Formula  Symmetry  System  Theory  Remark  Formation energy [eV/atom]
Ta₂Mo  Fmmm  -  SevenNet-0 (machine-learned potential)  -  -0.16
TaAgS₂  P6₃mc  -  MACE-MPA-0 (machine-learned potential)  -  -0.73
Ga₃AlN₂SbP  Cm  1/1 superlattice  PBEsol  -  -0.19
Re₄S₂Se₅Te  P3m1  -  PBEsol  doubtful: it includes the strain energy of another functional's geometry  -0.13